| formula | space group | case | theory | remark | result |
|---|---|---|---|---|---|
| lanthanum stannate pyrochlore | - | K incorporated on the La sublattice, 1/8 substitution | vdW-DF2 | - | net spin magnetization integrated over the cell 1.983 μB; maximum local spin moment 0.183 μB |
| K2MgC2O6 | R-3m | B substituting for C, 1 in 8 | vdW-DF-C09 | - | net spin magnetization integrated over the cell 0.932 μB; maximum local spin moment 0.226 μB |
| ZnMnSiO<sub>5</sub> | P-1, triclinic | neutral Si monovacancy, 32-atom supercell | DFT (r2SCAN) | not the ground state; doubtful | net spin magnetization integrated over the cell 8 μB; maximum local spin moment 2.321 μB |
| CsMg<sub>2</sub>Zn<sub>2</sub>As<sub>3</sub> (cesium magnesium zinc arsenide) | Pmmm, orthorhombic | neutral As self-interstitial, 32-atom supercell | DFT (r2SCAN) | doubtful | net spin magnetization integrated over the cell 0.333 μB; maximum local spin moment 0.067 μB |
| ordered PbS<sub>0.25</sub>Se<sub>0.75</sub> | Imm2, orthorhombic | neutral Pb on the Se site (site 2 of 2), 32-atom supercell | LC-ωPBE | doubtful: the moment doesn't fit the electron count, so bands are partly filled on this k-mesh | net spin magnetization integrated over the cell 1 μB; maximum local spin moment 0.307 μB |
| Cs2ZrCl6 | Fm-3m | neutral Zr vacancy, 36-atom cell | DFT (r2SCAN) | - | net spin magnetization integrated over the cell 2 μB; maximum local spin moment 0.396 μB |
| Sr<sub>3</sub>MgV<sub>2</sub>O<sub>9</sub> (strontium magnesium vanadium oxide) | P-3m1, trigonal | Si incorporated on the vanadium sublattice, 1/6 substitution | DFT (r2SCAN) | - | net spin magnetization integrated over the cell 1 μB; maximum local spin moment 0.149 μB |
| ordered In<sub>0.125</sub>Ga<sub>0.875</sub>Te<sub>0.25</sub>Se<sub>0.75</sub> | P1, triclinic | neutral Ga monovacancy (site 1 of 7), 32-atom supercell | PBEsol+D3(BJ) | doubtful | net spin magnetization integrated over the cell 0.002 μB; maximum local spin moment 0.000 μB |
| In<sub>5</sub>Al<sub>2</sub>As<sub>7</sub> (indium aluminum arsenide) | P1, triclinic | neutral In on the As site (site 6 of 7), 28-atom supercell | HLE16 | doubtful: the moment doesn't fit the electron count, so bands are partly filled on this k-mesh | net spin magnetization integrated over the cell 0.709 μB; maximum local spin moment 0.146 μB |
| strontium selenite | Pnma, orthorhombic | Sb incorporated on the Se sublattice, 25% Sb substitution | DFT (PBEsol) | doubtful | net spin magnetization integrated over the cell 0.200 μB; maximum local spin moment 0.037 μB |
| intermetallic MnPt<sub>4</sub>Pd<sub>3</sub> | I4/mmm, tetragonal | neutral Pt on the Mn site, 32-atom supercell | DFT (PBEsol) | doubtful | net spin magnetization integrated over the cell 12.84 μB |
| MgPd<sub>3</sub>O<sub>6</sub> (magnesium palladium oxide) | Cmmm, orthorhombic | Au incorporated on the Pd sublattice (6-fold site), 1/12 substitution | DFT (r2SCAN) | - | net spin magnetization integrated over the cell 1 μB; maximum local spin moment 0.303 μB |